| Crystal | Space group | Case | Theory | Remark | Result |
|---|---|---|---|---|---|
| reaction AlH3(N(CH3)3)* → AlH3* + N(CH3)3* on Al/Ir-terminated IrAl(110) precovered with 2.9 PF3 per nm² | - | 1.02 nm² cell | optB88-vdW//rev-vdW-DF2 | the same calculation in rev-vdW-DF2 missed its lab check on clean surfaces' barriers; only an estimate, as no saddle converged | Ea,app (from the gas-phase reactant) -2.30 eV; ETS(covered) − ETS(clean), both relative to the gas phase 0.31 eV |
| amorphous In-Ga-Zn oxide (In:Ga:Zn = 1:3:6) | - | Ga atom (bonded to 4 O; 2.44 Å from the defect) at interstitial H (charge +1; as a hydroxyl; nearest metals Ga at 2.4 Å, Ga at 2.5 Å, Zn at 2.8 Å, In at 3.4 Å and Zn at 3.5 Å) | LAK on r2SCAN geometries | such values missed their lab check; a learned potential made the glass | ⁷¹Ga quadrupole coupling constant (C_Q) 20.7 MHz |
| BP | F-43m, no. 216 | in shear on (111) along [11-2], other stresses relaxed | r²SCAN | this method missed its lab check; another distortion may set in much earlier | theoretical shear strength at the first true-stress peak 29.4 GPa; theoretical shear strength normalised by the shear modulus 0.185 |
| amorphous In-Ga-Zn oxide (In:Ga:Zn = 3:2:1) | - | O atom (bonded to 2 In and 1 Ga; 3.63 Å from the defect) at an O vacancy (charge +2; the missing O was bonded to 4 In; nearest metals In at 2.2 Å, In at 2.4 Å, In at 2.5 Å, In at 2.5 Å and In at 3.0 Å) | HSE06 on r2SCAN geometries | such values missed their lab check; a learned potential made the glass; the sign means little, as η is near 1 | nuclear quadrupole coupling constant C_Q of ¹⁷O 5.62 MHz |